Calculated properties

With GGA-PBEsol, we obtain for Nb₄LiK₃O₁₂ in R3m an energy of formation of -2.60 eV per atom.
Calculations on BiSb₃SeTe₅ in Cm with PBE+D3(BJ) yield a lattice constant a of 19.98 Å, a lattice constant b of 4.256 Å, a lattice constant c of 7.371 Å, a density of 6.894 g/cm³, a mean distance to the nearest neighbour of 3.011 Å and a β of the conventional cell of 97.13 °.
Calculations on MoW₂NbS₈ in P6̄m2 with GFN1-xTB (tight binding) (remark: doubtful: it relaxed to a cell whose proportions differ from the given one's by over 8%) yield a bulk modulus of 59 GPa.
With r²SCAN, we obtain for a (112̄0)-oriented surface of Zn₂HgCd₂S₅ in R3m (thickness t = 4.0 Å) a mean distance to the nearest neighbour of 2.348 Å, a distance between the film's outermost nuclei of 2.609 Å and a shortest distance between two atoms of 2.241 Å.